Calculated properties

| Crystal | Symmetry | Case | observed | Functional | Remark | Result |
|---|---|---|---|---|---|---|
| monoclinic HfO₂ | - | point defect Liᵢ, total magnetization (μB): 0 for q = +1, 1 for q = 0 | - | HSE06 | one charge is never the lowest (negative U) | (0/+) defect level above the top of the valence band 5.44 eV; donor ionization energy (0/+) 0.28 eV |
| lead atom replacing tin in a free-standing 1T-SnS₂ monolayer | - | - | - | rev-vdW-DF2 | one charge is never the lowest in HSE06 (negative U); such values missed their lab check | (+/2+) defect level above the top of the valence band -0.21 eV; (+/2+) defect level below the bottom of the conduction band 1.70 eV; defect level ε(+2/+1) with respect to the vacuum level -7.16 eV; (0/+) defect level above the top of the valence band -0.49 eV; donor ionization energy (0/+) 1.98 eV; defect level ε(+1/0) with respect to the vacuum level -7.44 eV |
| zinc-blende InP | F-43m | Ir on In's site, net spin 0 μB at charge +2 and 1 μB at charge +1 | - | DD-r2SCAN | - | (+/2+) defect level above the top of the valence band 0.35 eV; (+/2+) defect level below the bottom of the conduction band 1.13 eV |
| rhombohedral YOF | No. 166 | point defect Na_{Y} | - | r2SCAN with HSE06 band edges | a charge may not be stable; the host's gap may be too narrow; the carriers probably lie mostly on the host's atoms | acceptor ionization energy (-/0) 1.60 eV; (-/0) defect level below the bottom of the conduction band 5.04 eV; (2-/-) defect level above the top of the valence band 1.71 eV; (2-/-) defect level below the bottom of the conduction band 4.93 eV |
| wurtzite GaN | - | point defect Ag_{Ga} | - | r2SCAN with HSE06 band edges + a polaron self-interaction correction | less sure for a partly filled d or f shell; may be too deep; the host's gap may be too narrow | (2-/-) defect level above the top of the valence band 2.16 eV; (2-/-) defect level below the bottom of the conduction band 1.05 eV |
| cubic Y2O3 | Ia-3 | interstitial Au | - | r2SCAN with HSE06 band edges | a lower state may be missing; spin-orbit coupling matters here, and is left out; less sure for a partly filled d or f shell; the carriers may be the host's own; an unsure finite-size correction; the host's gap may be too narrow | (+/3+) defect level above the top of the valence band 1.18 eV; (+/3+) defect level below the bottom of the conduction band 4.48 eV |
| Re substitution at Mo paired with a neighbouring H adatom, free-standing 2D 2H-MoTe₂ | - | - | - | r2SCAN+rVV10 | the same atoms are lower as another defect; such values missed their lab check | acceptor ionization energy (-/0) 1.11 eV; (-/0) defect level below the bottom of the conduction band 0.06 eV; defect level ε(0/-1) with respect to the vacuum level -3.96 eV |
| zircon-type ZrSiO₄ | - | point defect Vac_{O}, lowest formation energy configuration for each q | - | DD-r2SCAN | not checked against measurements | acceptor ionization energy (-/0) 6.62 eV; pressure coefficient of ε(0/-1) − EV 22 meV/GPa; ∂(E_CBM − ε(0/-1))/∂P 4 meV/GPa |
| hexagonal BN | - | point defect Br_{N} | - | G0W0 from r2SCAN + r2SCAN+rVV10 relaxation energies | an unsure finite-size correction; the host's gap may be too narrow; not converged with the cell's size; not checked against measurements | (+/2+) defect level above the top of the valence band 2.34 eV |
| an adatom of H on free-standing monolayer 1T-ZrSe2 | - | - | - | dielectric-dependent range-separated hybrid r2SCAN | a shallow level, mostly set by the cell's size; depends on the cell's size; such values missed their lab check | (0/+) defect level above the top of the valence band 1.28 eV; donor ionization energy (0/+) 0.54 eV; defect level ε(+1/0) with respect to the vacuum level -5.21 eV |
| alpha-BeO | - | point defect Co_{Be} | - | r2SCAN with HSE06 band edges | less sure for a partly filled d or f shell; the host's gap may be too narrow; this method missed its lab check | (0/+) defect level above the top of the valence band 2.35 eV; donor ionization energy (0/+) 7.22 eV; acceptor ionization energy (-/0) 6.44 eV; (-/0) defect level below the bottom of the conduction band 3.12 eV; (2-/-) defect level above the top of the valence band 8.54 eV; (2-/-) defect level below the bottom of the conduction band 1.03 eV |
| ordered InAs₀.₂₅P₀.₇₅ | No. 215 | point defect Nᵢ, chemically ordered alloy | - | DD-RSH-CAM | a lower state may be missing; this method missed its lab check | (0/+) defect level above the top of the valence band 0.41 eV; donor ionization energy (0/+) 0.77 eV |
| ZnInGaO4 | R3m | Pt on Zn's site | - | r2SCAN with HSE06 band edges | spin-orbit coupling matters here, and is left out; less sure for a partly filled d or f shell; an unsure finite-size correction; the host's gap may be too narrow | (2+/3+) defect level above the top of the valence band 0.48 eV; (2+/3+) defect level below the bottom of the conduction band 2.54 eV |
| fluorine atom replacing sulfur in a free-standing 1T-PtS₂ monolayer | - | - | - | r2SCAN+rVV10 with spin–orbit coupling | such values missed their lab check | (0/+) defect level above the top of the valence band 0.81 eV; donor ionization energy (0/+) 1.21 eV; defect level ε(+1/0) with respect to the vacuum level -5.79 eV; acceptor ionization energy (-/0) 1.92 eV; (-/0) defect level below the bottom of the conduction band 0.10 eV; defect level ε(0/-1) with respect to the vacuum level -4.68 eV |
| ferroelectric orthorhombic ZrO₂ | - | point defect Ce_{Zr} | - | DD-RSH-CAM | less sure for a partly filled d or f shell; not checked against measurements | acceptor ionization energy (-/0) 4.12 eV; (-/0) defect level below the bottom of the conduction band 2.35 eV |
| Ta3N5 | Cmcm | Ru on Ta's site, on the 8f site with 6 N neighbours at a mean 2.09 Å | - | r2SCAN with HSE06 band edges | less sure for a partly filled d or f shell; a charge may not be stable | acceptor ionization energy (-/0) 1.41 eV; (-/0) defect level below the bottom of the conduction band 0.86 eV; (2-/-) defect level above the top of the valence band 1.57 eV; (2-/-) defect level below the bottom of the conduction band 0.70 eV; (3-/2-) defect level above the top of the valence band 2.15 eV; (3-/2-) defect level below the bottom of the conduction band 0.12 eV |
| rhombohedral AlF₃ | - | point defect Zr_{Al} | - | DD-RSH-CAM | less sure for a partly filled d or f shell; the host's gap may be too wide; this method missed its lab check | (3-/2-) defect level above the top of the valence band 15.20 eV; (3-/2-) defect level below the bottom of the conduction band 0.32 eV |
| 4H-SiC | P63mc | interstitial B, net spin 0 μB at charge +3 and 1 μB at charge +2, in a metastable form at charge +2 | - | DD-r2SCAN | - | (2+/3+) defect level above the top of the valence band 1.49 eV; (2+/3+) defect level below the bottom of the conduction band 2.01 eV |
| Sn adatom on free-standing monolayer SnO | - | - | - | r2SCAN+rVV10 | such values missed their lab check | acceptor ionization energy (-/0) 2.52 eV; (-/0) defect level below the bottom of the conduction band 0.90 eV; defect level ε(0/-1) with respect to the vacuum level -3.34 eV; (2-/-) defect level above the top of the valence band 3.44 eV; (2-/-) defect level below the bottom of the conduction band -0.02 eV; defect level ε(-1/-2) with respect to the vacuum level -2.42 eV |
| alpha-Si3N4 | P31c | K on Si's site, on the 6c site with 4 N neighbours at a mean 1.74 Å | - | r2SCAN with HSE06 band edges | the host's gap may be too narrow | acceptor ionization energy (-/0) 1.38 eV; (-/0) defect level below the bottom of the conduction band 4.75 eV; (2-/-) defect level above the top of the valence band 3.14 eV; (2-/-) defect level below the bottom of the conduction band 2.99 eV |
| rutile GeO2 | P42/mnm | interstitial Mg | - | HSE06 + a hydrogenic model with r2SCAN's band mass | a lower state may be missing; the host's gap may be too narrow; this method missed its lab check | (+/2+) defect level above the top of the valence band 3.72 eV; (+/2+) defect level below the bottom of the conduction band 0.09 eV; (0/+) defect level above the top of the valence band 3.78 eV; donor ionization energy (0/+) 0.02 eV |
| diamond cubic Si | Fd-3m | interstitial Mn, net spin 5 μB at charge +2 and 4 μB at charge +1 | Si (Fd-3m): defect level above the valence band 0.24 eV (for Mn, double donor, +/++, interstitial, ionization enthalpy), defect level above the valence band 0.25 eV (for Mn, double donor, +/++, interstitial) | HSE06 | - | (+/2+) defect level above the top of the valence band 0.39 eV; (+/2+) defect level below the bottom of the conduction band 0.75 eV |
| Sn atom dissolved interstitially in amorphous AlN | - | lowest-energy site per supercell, averaged over supercells | - | HSE06 on r2SCAN geometries | not checked against measurements; a learned potential made the glass | (+/2+) defect level above the top of the valence band 1.65 eV; (0/+) defect level above the top of the valence band 1.93 eV |
| C40 MoSi₂ | - | point defect Coᵢ | - | r2SCAN with HSE06 band edges + a hydrogenic model with r2SCAN's band mass | an unsure finite-size correction; a lower state may be missing; less sure for a partly filled d or f shell; this method missed its lab check | acceptor ionization energy (-/0) 0.00 eV; (-/0) defect level below the bottom of the conduction band 0.54 eV |
| monoclinic As₂Se₃ | - | point defect Oᵢ | - | r2SCAN+rVV10 with HSE06 band edges | a lower state may be missing | (2-/0) defect level above the top of the valence band 1.39 eV; (2-/0) defect level below the bottom of the conduction band 0.61 eV |
| hexagonal La₂O₃ | No. 164 | point defect Y_{La}, total magnetization (μB): 1 for q = +1, 0 for q = 0 | - | DD-r2SCAN | the host itself traps this carrier about as well | (0/+) defect level above the top of the valence band 0.92 eV; donor ionization energy (0/+) 5.11 eV |
| In-site C in free-standing InSe single layer | - | - | - | rev-vdW-DF2 | such values missed their lab check | (0/+) defect level above the top of the valence band 1.02 eV; donor ionization energy (0/+) 0.44 eV; defect level ε(+1/0) with respect to the vacuum level -5.14 eV; acceptor ionization energy (-/0) 1.46 eV; (-/0) defect level below the bottom of the conduction band 0.01 eV; defect level ε(0/-1) with respect to the vacuum level -4.70 eV |
| zinc-blende GaSb | No. 216 | point defect Ta_{Ga} | - | r2SCAN+rVV10 with HSE06 band edges | an unsure finite-size correction; spin-orbit coupling matters here, and is left out; less sure for a partly filled d or f shell; a charge may not be stable | (0/+) defect level above the top of the valence band 0.05 eV; donor ionization energy (0/+) 0.83 eV |
| ordered Hf₀.₅Zr₀.₅O₂ | No. 2 | point defect Mg_{Hf}, chemically ordered alloy | - | HSE06 | the host's gap may be too narrow | (2-/0) defect level above the top of the valence band 1.34 eV; (2-/0) defect level below the bottom of the conduction band 4.11 eV |
| ferroelectric LiTaO₃ | - | point defect Fᵢ | - | HSE06 | a lower state may be missing; a charge may not be stable; the host's gap is unsure; the guest may have taken a host atom's site; this method missed its lab check | (2+/3+) defect level above the top of the valence band 1.41 eV; (2+/3+) defect level below the bottom of the conduction band 4.08 eV; (+/2+) defect level above the top of the valence band 1.56 eV; (+/2+) defect level below the bottom of the conduction band 3.93 eV |
| quartz (SiO₂) | No. 154 | point defect Pt_{Si} | - | r2SCAN with HSE06 band edges | spin-orbit coupling matters here, and is left out; less sure for a partly filled d or f shell; a charge may not be stable; an unsure finite-size correction; the carriers may be the host's own; the host's gap may be too narrow | (+/2+) defect level above the top of the valence band 0.15 eV; (+/2+) defect level below the bottom of the conduction band 7.65 eV |
| an adatom of Sb on free-standing monolayer 1T-HfSe2 | - | - | - | HSE06 | such values missed their lab check | (+/2+) defect level above the top of the valence band 0.23 eV; (+/2+) defect level below the bottom of the conduction band 1.13 eV; defect level ε(+2/+1) with respect to the vacuum level -5.90 eV; (0/+) defect level above the top of the valence band 0.87 eV; donor ionization energy (0/+) 0.49 eV; defect level ε(+1/0) with respect to the vacuum level -5.26 eV |